Crystal  Symmetry  Theory  Result
AlNiCo  P3m1, no. 156  MACE-MPA-0 (machine-learned potential)  elastic modulus C44 69.24 GPa; Poisson's ratio (Hill) 0.309; longitudinal wave speed cL in a polycrystal 6.088 km s⁻¹; polycrystalline transverse sound velocity 3.203 km s⁻¹; Debye temperature (elastic) 466.8 K
La3SiI5  P-1  DFT-r2SCAN  computed E_gap 0.53 eV